Calculated properties

At the PBEsol level, the (001) surface of hafnium niobium carbide (Hf2NbC3) in I4/mmm (film 20.4 angstroms in thickness) shows a surface energy of 1.9 J m-2. According to r2SCAN+SOC, a neutral S interstitial in scandium zirconium sulfide (Sc6ZrS8) in Fm-3m (30 atoms/cell) has an electronic density of states near the Fermi level (within about 0.4 eV) of 0.433 states/eV per atom. At the MACE-MPA-0 (machine-learned potential) level, CoAl5 intermetallic in P-3m1 shows a lowest ω_opt(Γ) (< 0 if imaginary) of 66.47 cm^-1. According to PET-MAD-S 1.6 (machine-learned potential), the (110) surface of Y5CuGa4 intermetallic in P4/mmm (film 7.4 angstroms in thickness) has a surface energy of 1.1 J m-2. At the LDA level, In4AlPAs4 in Cm shows a theoretical energy gap between occupied and unoccupied states of 0.000 eV. At the rVV10 level, HfPt4S2Se8 in Cm shows an electronic density of states near the Fermi level (within about 0.4 eV) of 0.211 states/eV per atom. At the HSE06 level, neutral antisite Ga on the Cu sublattice in TaRhCuGa intermetallic in F-43m (32 atoms/cell) (remark: doubtful) shows a total spin moment per cell of 0.250 Bohr magnetons and a maximum site-projected spin moment of 0.025 Bohr magnetons. At the PBEsol level, Au3Ag2In intermetallic in P-6m2 shows a lowest ω_opt(Γ) (< 0 if imaginary) of 32.12 cm^-1.